First-principles data

With r²SCAN+rVV10, we obtain for monoclinic niobium ditelluride(001) (space group P21/m) a work function φ of 5.17 eV.
With r²SCAN, we obtain for triclinic Cu2C3S3(111) (space group P-1) a work function φ of 5.13 eV.
Calculations on monoclinic Li2Ta3N5(001) (space group C2/m) with r²SCAN yield a work function φ of 3.12 eV.
With r²SCAN+rVV10, we obtain for tetragonal BiIn3Te4(100) (space group I4/mmm) a work function φ of 4.44 eV.
With r²SCAN, we obtain for rhombohedral Ta3Mo2(0001) (space group R-3m) a work function φ of 3.81 eV.
With r²SCAN+rVV10, we obtain for the (110) surface of SrZr3N4 (space group Pm-3m) a work function φ of 1.97 eV.
Calculations on hexagonal ScAgGe(13-40) (space group P63/mmc) with r²SCAN yield a work function φ of 4.26 eV.
Calculations on orthorhombic LaNi2Al5(100) (space group Immm) (without spin polarization) with r²SCAN yield a work function φ of 4.35 eV.
With r²SCAN+rVV10, we obtain for orthorhombic TiPtSi(210) (space group Pnma) a work function φ of 4.70 eV.
Calculations on hexagonal SrPd3In2(10-10) (space group P6/mmm) with r²SCAN+rVV10 yield a work function φ of 3.18 eV.
With r²SCAN, we obtain for tetragonal Cr3Ni12Zn(114) (space group P4/mmm) a work function φ of 4.87 eV.
Calculations on orthorhombic GdNi2Sn(001) (space group Pmma) with r²SCAN yield a work function φ of 3.89 eV.
With r²SCAN, we obtain for the (101) surface of HfMoN2 (space group Pnma) a work function φ of 3.70 eV.
Calculations on hexagonal Zr2PtAl3(21-30) (space group P63/mmc) with r²SCAN yield a work function φ of 3.93 eV.
Calculations on orthorhombic TcNi2(110) (space group Immm) (without spin polarization) with r²SCAN yield a work function φ of 5.10 eV.
With r²SCAN, we obtain for tetragonal Rh2NbGa(112) (space group I4/mmm) a work function φ of 4.48 eV.
Calculations on face-centered cubic hafnium(110) with r²SCAN yield a work function φ of 3.26 eV. In experiments on Hf (hcp, P63/mmc), the work function is 3.9 eV (photoemission).
With r²SCAN+rVV10, we obtain for monoclinic Na6LiBa2(001) (space group C2/m) a work function φ of 2.83 eV.
Calculations on tetragonal Fe2Co(105) (space group I4/mmm) with r²SCAN yield a work function φ of 4.40 eV.
With r²SCAN, we obtain for orthorhombic GdZn3(112) (space group Pnma) a work function φ of 3.72 eV.
Calculations on orthorhombic Ti5Si4(120) (space group Pnma) with r²SCAN yield a work function φ of 4.01 eV.
Calculations on hexagonal Zr5CuSn3(10-12) (space group P63/mcm) with r²SCAN yield a work function φ of 4.01 eV.
Calculations on A15 Mo3Ge(221) with r²SCAN yield a work function φ of 4.18 eV.
Calculations on orthorhombic TaNiSi(112) (space group Pnma) (without spin polarization) with r²SCAN yield a work function φ of 4.66 eV.